Compound, Symmetry, Method, Calculated widest gap near the Fermi level [eV], Calculated gap between filled and empty levels [eV]
tetragonal SnMg2SiN4, "I-4, no. 82", HSE06@PBE, 3.388, 3.388